First-principles data

Within DFT (r2SCAN), the (110) surface of ZrNbO4 (I41md, tetragonal) (7.2 Å thick) is found to have a density of states within about 0.2 eV of the Fermi level of 0.244 states/eV per atom.
Within DFT (PBEsol), the (110) surface of BaLa2Zn3 (P4/mmm, tetragonal) (10.7 Å thick) is found to have a surface energy of 0.7 J/m².
Within DFT (PBEsol), Sr3Al2As4 (C2/m, monoclinic) is found to have a volume of 26 Å³ per atom.
Within DFT (r2SCAN), TlAsTe2 (R3m, rhombohedral) is found to have a calculated widest gap near the Fermi level of 0.552 eV and a calculated gap between filled and empty levels of 0.552 eV. In the lab, TlAsTe2 (amorphous) shows an optical gap of 0.62 eV (300 K).
Within DFT (PBEsol), ullmannite-type IrSbS is found to have a mean electron mass of 0.64 electron masses.
Within r²SCAN-L, a neutral C interstitial in Ta2Nb3C2N3 (P3m1) (40-atom cell) is found to have a density of states within about 0.4 eV of the Fermi level of 0.299 states/eV per atom.
Substitutional Cl on the O site (next to 1 Al and 3 Ga) in ScGaAl2O6 (P-3m1, trigonal) (x_Cl = 16.7%) was studied in DFT (LDA) (remark: doubtful: the moment doesn't fit the electron count, so bands are partly filled on this k-mesh), where its calculated widest gap near the Fermi level equals 0.526 eV and its calculated gap between filled and empty levels equals 0.000 eV.
RbFe2Te3 (Cmcm, orthorhombic) was studied in DFT (PBEsol), where its density of states within about 0.4 eV of the Fermi level equals 0.801 states/eV per atom and its largest spin moment on one atom equals 2.226 μB.
YbCu4Al8 (Immm) was studied in DFT (r2SCAN), where its lattice constant a equals 5.082 Å, its lattice constant b equals 8.728 Å and its lattice constant c equals 8.728 Å.
Within DFT (PBEsol), the (100) surface of Rb2NiBr5 (I4mm) (14.9 Å film) is found to have a largest spin moment on one atom of 0.657 μB.
A neutral Si interstitial in MoSiC2 (R3m) (28-atom cell, from the pure elements) was studied in DFT (PBEsol), where its defect formation energy equals 0.5 eV.
A (0001)-oriented film of Rh2Co (thickness ≈ 13 Å, indexed as {111} in the underlying cubic cell, Ag substituted for the outermost Rh) was studied in DFT (PBEsol), where its density of states within about 0.2 eV of the Fermi level equals 0.991 states/eV per atom, its spin polarisation near the Fermi level equals -36.03 % and its largest spin moment on one atom equals 1.888 μB.
A neutral Tl vacancy in RbTlC2O6 (R-3) (40-atom cell, from the pure elements) was studied in PET-OMat-S (machine-learned potential), where its defect formation energy equals 4.9 eV.
Within hybrid DFT (HSE06), a neutral Ge vacancy in Ba2GeO4 (P21/m, monoclinic) (simulation box of 28 atoms) is found to have a mean outward shift of the defect site's first shell of neighbours of -0.324 Å and a largest shift of a host atom of 1.584 Å.
Within PBEsol+DMFT, LiTiRhPb (F-43m, cubic) is found to have a largest lasting moment of a d shell in the paramagnet of 0.055 μB and a largest instantaneous moment of a d shell of 1.639 μB.
Pd4Mn5PtNi4 (Amm2, orthorhombic) was studied in DFT (PBEsol) (remark: not the ground state), where its net moment equals 1.6 μB per atom.
S substituting for O (site 2 of 3) in HfTi3O8 (Immm) (1 in 32) was studied in vdW-DF3-opt1, where its calculated widest gap near the Fermi level equals 1.335 eV and its calculated gap between filled and empty levels equals 1.335 eV.
Pd3Te4 (R-3m) was studied in v2-sregTM, where its calculated band gap equals 0.0 eV. As measured, Pd1.5Te2 (alloy) has a band gap of 0 eV (a metal, no gap).
W2Mo (Cmmm, orthorhombic) was studied in DFT (r2SCAN), where its lattice constant a equals 4.474 Å, its lattice constant b equals 13.41 Å and its lattice constant c equals 3.162 Å.
Substitutional Ge on the P site in CsNaPH (P3m1, trigonal) (x_Ge = 25%) was studied in hybrid DFT (HSE06) (remark: doubtful: the cells may differ in a second way, such as a distortion that only some of them made, so their differences needn't come from the stated change), where its calculated gap between filled and empty levels equals 0.515 eV.
Ga3Al2P2Sb3 (Cm, monoclinic) was studied in DFT (r2SCAN), where its energy of formation equals -0.4 eV per atom.
Within DFT (r2SCAN), the (110) surface of V4WRu (P4/mmm, tetragonal) (8.4 Å thick) is found to have a work function of 4.8 eV.
Substitutional Sn on the Sb site in Ba2SrSb2 (P-3m1, trigonal) (sublattice concentration 1/12) was studied in BEEF-vdW (remark: doubtful: it includes the strain energy of another functional's geometry), where its substitution energy equals 1.5 eV.
Ca4La3YIr4Zn4 (C2) was studied in HSEsol+SOC, where its density of states within about 0.4 eV of the Fermi level equals 0.529 states/eV per atom.